Simulation summary

| formula | space group | system | theory | remark | result |
|---|---|---|---|---|---|
| Si(100)-(2×1):F with one F on each dimer atom | - | etch step (*Si)2(*SiF)Si• + COF2(g) → (*Si)2(*SiF)SiF + COF(g) (the dangling bond taking F from COF2), lateral cell area of 1.18 nm² | HSE06-D3(BJ)//r2SCAN+rVV10 | not checked against measurements | adsorption energy before reaction (negative if bound) -0.36 eV; ΔE_rxn (separated reactants → separated products) -0.25 eV; reaction energy from the separated reactants to the adsorbed products, before desorption -0.54 eV; desorption energy of the volatile product 0.29 eV |
| PtAl | P213 | free-standing 1.22 nm thick (100) film, 10 atomic layers, both faces Al/Pt-terminated and cut 0.92 Å above the next Al/Pt layer | RPBE on rescaled r2SCAN geometries | - | Fermi-level DOS per atom 0.228 states/(eV atom) |
| amorphous InGaZnO4 (cooled at 270 K/ps) | - | O atom (bonded to 1 In, 1 Ga and 1 Zn; 2.48 Å from the defect) at an O vacancy holding one H (charge -1; as H on metal; the missing O was bonded to 2 In and 2 Ga; nearest metals Ga at 2.1 Å, In at 2.4 Å, Ga at 2.4 Å, In at 2.8 Å and In at 3.2 Å) | r2SCAN | such values missed their lab check; a learned potential made the glass; it may ionize in a larger cell; metals trap two of the electrons, and in HSE06 such forms are almost never as stable as charge +1; includes a lasting rearrangement of the glass | ¹⁷O quadrupole coupling constant (C_Q) 4.96 MHz; asymmetry parameter η of the electric field gradient tensor 0.43 |
| gaseous SiCl2(OMe) | - | name: dichloro(methoxo)silicon | ωB97M-V//ωB97X-D3(BJ) | not checked against measurements | vertical ionization energy 8.51 eV; adiabatic ionization energy 7.14 eV; VEA 1.48 eV; adiabatic electron affinity (AEA) 2.68 eV; negative-ion vertical detachment energy 3.56 eV |